Simulation summary

| Compound | Space group | System | Theory | Heat of formation [eV atom⁻¹] | lab value |
|---|---|---|---|---|---|
| CsHgBi | Cmcm | - | r2SCAN | -0.4 | - |
| Ti2GeWN6 | P21/c | - | r2SCAN | -1.0 | - |
| MgIn2SnO6 | Pcca | - | r2SCAN+rVV10 | -2.1 | - |
| CuCoF3 | P21/c | - | r2SCAN+U | -1.9 | - |
| Sc2VTe5 | P-1 | - | r2SCAN+rVV10 | -1.0 | - |
| TaPd2Se4 | C2/m | - | r2SCAN+rVV10 | -0.6 | - |
| Li2GeIrO6 | P2/c | - | r2SCAN | -1.5 | - |
| Mn4Pt3Al4 | P4/mmm | - | r2SCAN | -0.7 | - |
| Fe2TcO5 | P-3c1 | - | HSE06 | -1.7 | - |
| TiO2 | C2 | - | r2SCAN | -3.2 | TiO2 (tetragonal (γ)): formation enthalpy -944 kJ/mol (298 K) |
| PtSc2O4 | Immm | no spin | r2SCAN | -2.8 | - |
| YNiSi | P-6m2 | - | PBEsol | -0.8 | - |
| BiTi2O5 | P4/mmm | - | r2SCAN+U+rVV10 | -2.5 | - |
| Ti5Mn7Sn4 | P-43m | - | r2SCAN | -0.2 | - |
| Cu2OF2 | Fddd | - | r2SCAN+U+rVV10 | -1.4 | - |
| NbCo3P2 | Pm | - | r2SCAN+rVV10 | -0.7 | - |
| YMnTe3 | P21/m | - | r2SCAN+rVV10 | -1.0 | - |
| CaCN2 | Pnnm | - | r2SCAN | -1.0 | CaCN2 (R-3m): formation enthalpy -84 kcal/mol, or -0.911 eV/atom (298 K) |
| Sc3AsO6 | P-1 | - | r2SCAN+rVV10 | -3.1 | - |
| Ti2InC2 | I4/mmm | - | r2SCAN | -0.5 | - |
| La2FeNiSi2 | Pccm | - | r2SCAN | -0.6 | - |
| PdGeAs2 | P212121 | - | r2SCAN+rVV10 | -0.3 | - |
| LuY7Cu8Ge8 | P3m1 | nonmagnetic calculation | r2SCAN+rVV10 | -0.8 | - |
| CoNi3Be4 | Cmmm | - | r2SCAN | -0.4 | - |
| Ba2Mg3O5 | Cmcm | - | r2SCAN | -2.8 | - |
| MoSiO5 | P4/n | - | r2SCAN | -2.4 | - |
| Er2TiS5 | I4/mmm | - | r2SCAN+rVV10 | -1.8 | - |
| Y2Si5 | Cmcm | nonmagnetic calculation | r2SCAN | -0.5 | - |
| SrMgHf2O6 | P42/nmc | nonmagnetic calculation | r2SCAN+U | -3.6 | - |
| SrZnTe2 | Pmn21 | - | r2SCAN | -1.3 | - |
| Ni2NbSi | P63/mmc | - | r2SCAN | -0.5 | - |
| Sc2ZrTaN5 | C2/m | nonmagnetic calculation | r2SCAN | -1.8 | - |